Task: estimate the r2SCAN+rVV10 result for a SrNbO3/t-KNbO3 (P4mm)/SrNbO3 (001) junction with NbO2-terminated electrodes at zero bias (short circuit) (17 cation planes thick, ending in KO, cubic perovskite SrNbO3 strained to fit the film, started as one domain, polarity named as it started, at the interface that the polarization points toward) (remark: not checked against measurements; the film split into two opposed domains, so its polarization and field are only means).
Answer: number of contacts per unit area between film K and electrode Nb atoms 25.4 per nm², minimum d(K–Nb) across the interface (film K, electrode Nb) 3.47 Å, average length of interfacial contacts between K atoms of the film and Nb atoms of the electrode 3.47 Å, number of contacts per unit area between film K and electrode Sr atoms 6.3 per nm², minimum d(K–Sr) across the interface (film K, electrode Sr) 4.05 Å and average length of interfacial contacts between K atoms of the film and Sr atoms of the electrode 4.05 Å